DFT results

- [Ta(C4H4O6)(OH)3(H2O)] = [Ta(C4H3O6)(OH)3]⁻ + H2O + H⁺ in water, ligand, in any protonation state: L-tartrate: ωB97M-V/SMD//B3LYP-D4 with 12 explicit outer waters (remark: this method missed its lab check; the method's mean absolute error on like measurements is 1.6 log units) pK_a at 25 °C -0.4, standard free energy of reaction (ΔG°_r, 25 °C) -2.2 kJ/mol
- the aqueous equilibrium [Ta(OH)4(H2O)2]⁺ ⇌ [TaO(OH)3(H2O)2] + H⁺: ωB97M-V/SMD//B3LYP-D4 with no outer waters and a literature proton hydration energy (remark: this method missed its lab check; the method's mean absolute error on like measurements is 4.1 log units) pK_a at 25 °C 1.6, standard free energy of reaction (ΔG°_r, 25 °C) 9.4 kJ/mol
- acid dissociation C6H5O2⁻ ⇌ C6H4O2²⁻ + H⁺ in aqueous solution, ligand, in any protonation state: catecholate: r2SCAN-D4/SMD//B3LYP-D4 with 12 explicit outer waters (remark: the method's mean absolute error on like measurements is 2.0 log units) pK_a at 25 °C 10.1
- H⁺ release from aqueous [Sc(OH)2(H2O)4]⁺ to form dissolved [Sc(OH)3(H2O)3]: ωB97M-V/SMD//B3LYP-D4 with 12 explicit outer waters (remark: this method missed its lab check; the method's mean absolute error on like measurements is 1.6 log units) pK_a at 25 °C 8.1, standard free energy of reaction (ΔG°_r, 25 °C) 46.1 kJ/mol
- aqueous equilibrium [La(NH3)(H2O)7]³⁺ + H2O ⇌ [La(NH3)(OH)(H2O)7]²⁺ + H⁺: PBE0-D3(BJ)/SMD//B3LYP-D4 with 12 explicit outer waters (remark: the same calculation in ωB97M-V/SMD missed its lab check; the method's mean absolute error on like measurements is 2.2 log units) pK_a at 25 °C 7.8
- deprotonation of [Al(C3H3O4)(H2O)4]²⁺ in water to give [Al(C3H2O4)(H2O)4]⁺ and H⁺, ligand, in any protonation state: malonate: DLPNO-CCSD(T)/CBS//B3LYP-D4 plus ωB97M-V/SMD solvation with no outer waters and a literature proton hydration energy (remark: the same calculation in ωB97M-V/SMD missed its lab check; the method's mean absolute error on like measurements is 4.4 log units) pK_a at 25 °C -5.4
- reaction [Sn(H2O)5]²⁺ ⇌ [Sn(OH)(H2O)3]⁺ + H2O + H⁺ in aqueous solution: ωB97M-V/C-PCM//B3LYP-D4 with no outer waters and a literature proton hydration energy (remark: the same calculation in ωB97M-V/SMD missed its lab check) pK_a at 25 °C -6.1
- dissociation of C7H6O2 into H⁺ and C7H5O2⁻ in aqueous solution, ligand, in any protonation state: benzoate: r2SCAN-D4/SMD//B3LYP-D4 with no outer waters and a literature proton hydration energy (remark: the same calculation in ωB97M-V/SMD missed its lab check; the method's mean absolute error on like measurements is 3.4 log units) pK_a at 25 °C 7.1
- the aqueous equilibrium [Zn(C6H4O2)(H2O)4] ⇌ [Zn(C6H4O2)(OH)(H2O)]⁻ + 2 H2O + H⁺, ligand, in any protonation state: catecholate: ωB97M-V/SMD//B3LYP-D4 with 12 explicit outer waters (remark: this method missed its lab check; the method's mean absolute error on like measurements is 1.6 log units) pK_a at 25 °C 9.2, standard free energy of reaction (ΔG°_r, 25 °C) 52.6 kJ/mol
- protolytic equilibrium [WOF3(OH)(H2O)] ⇌ [WO2F3(H2O)]⁻ + H⁺ in aqueous medium: r2SCAN-D4/SMD//B3LYP-D4 with 12 explicit outer waters (remark: the same calculation in ωB97M-V/SMD missed its lab check; the method's mean absolute error on like measurements is 2.6 log units) pK_a at 25 °C -0.3
- aqueous equilibrium [Ce(C3H3O4)(H2O)7]²⁺ + H2O ⇌ [Ce(C3H2O4)(H2O)8]⁺ + H⁺, ligand, in any protonation state: malonate: r2SCAN-D4/SMD//B3LYP-D4 with 12 explicit outer waters (remark: the same calculation in ωB97M-V/SMD missed its lab check; the method's mean absolute error on like measurements is 2.6 log units; Ce's f orbital was held fixed, which can move it by several kJ/mol) pK_a at 25 °C 1.2
- the aqueous equilibrium HCl ⇌ Cl⁻ + H⁺: PBE0-D3(BJ)/SMD//B3LYP-D4 with 12 explicit outer waters (remark: the method's mean absolute error on like measurements is 1.6 log units; a species often fell apart among outer waters) pK_a at 25 °C -7.4
- the aqueous equilibrium [Ce(C2HO4)(H2O)7]²⁺ ⇌ [Ce(C2O4)(H2O)6]⁺ + H2O + H⁺, ligand, in any protonation state: oxalate: LC-ωPBE-D3(BJ)/SMD//B3LYP-D4 with no outer waters and a literature proton hydration energy (remark: the same calculation in ωB97M-V/SMD missed its lab check; the method's mean absolute error on like measurements is 4.1 log units) pK_a at 25 °C -1.0
- deprotonation of [In(NO3)(H2O)5]²⁺ in water to give [In(NO3)(OH)(H2O)4]⁺ and H⁺, ligand, in any protonation state: nitrate: LC-ωPBE-D3(BJ)/SMD//B3LYP-D4 with no outer waters and a literature proton hydration energy (remark: the same calculation in ωB97M-V/SMD missed its lab check; the method's mean absolute error on like measurements is 4.1 log units) pK_a at 25 °C 1.8
- the aqueous equilibrium [Hf(C2O4)(OH)2(H2O)3] ⇌ [Hf(C2O4)(OH)3(H2O)]⁻ + H2O + H⁺, ligand, in any protonation state: oxalate: ωB97M-V/C-PCM//B3LYP-D4 with no outer waters and a literature proton hydration energy (remark: the same calculation in ωB97M-V/SMD missed its lab check) pK_a at 25 °C -0.4
- deprotonation of [Al(C2H3O2)(H2O)5]²⁺ in water to give [Al(C2H3O2)(OH)(H2O)4]⁺ and H⁺, ligand, in any protonation state: acetate: ωB97M-V/SMD//B3LYP-D4 with no outer waters and a literature proton hydration energy (remark: this method missed its lab check; the method's mean absolute error on like measurements is 4.1 log units) pK_a at 25 °C -0.1, standard free energy of reaction (ΔG°_r, 25 °C) -0.5 kJ/mol